Calculated properties

DFT (r2SCAN) gives BeO (beryllium oxide) (P6_3mc, No. 186) (wurtzite structure, in shear on (0001) along [1-100], other stresses relaxed) an interatomic distance of the most elongated Be-O neighbor pair at 0% applied shear strain of 1.645 Å, an interatomic distance of the most elongated Be-O neighbor pair at 1.4% applied shear strain of 1.650 Å, an interatomic distance of the most elongated Be-O neighbor pair at 3.5% applied shear strain of 1.658 Å, an interatomic distance of the most elongated Be-O neighbor pair at 7% applied shear strain of 1.672 Å, an interatomic distance of the most elongated Be-O neighbor pair at 10.5% applied shear strain of 1.688 Å and an interatomic distance of the most elongated Be-O neighbor pair at 14% applied shear strain of 1.706 Å.